Calculated properties

Q: What does RPBE//rev-vdW-DF2 give for the reaction Ru(acac)3(g) + 15/2 O2(g) → Ru(s) + 6 CO2(g) + 9 CO(g) + 21/2 H2(g) (acac: acetylacetonate) (remark: this method missed its lab check, putting depositions too far uphill)?
A: The ΔE_rxn (electronic) is -18.80 eV, the Gibbs reaction energy at 200 °C, all gases at 1 bar each is -32.35 eV, the Gibbs reaction energy at 300 °C, all gases at 1 bar each is -34.66 eV and the Gibbs reaction energy at 400 °C, all gases at 1 bar each is -36.99 eV.

Task: estimate the rev-vdW-DF2 result for conversion of one W(CH3)6(g) with 12 N2O(g) to W(s), releasing 6 CO2(g), 9 H2(g) and 12 N2(g) (remark: this method missed its lab check, putting depositions too far uphill).
Answer: ΔE_rxn (electronic) -27.76 eV, Gibbs reaction energy at 200 °C, all gases at 1 bar each -38.40 eV, Gibbs reaction energy at 300 °C, all gases at 1 bar each -40.20 eV and Gibbs reaction energy at 400 °C, all gases at 1 bar each -42.04 eV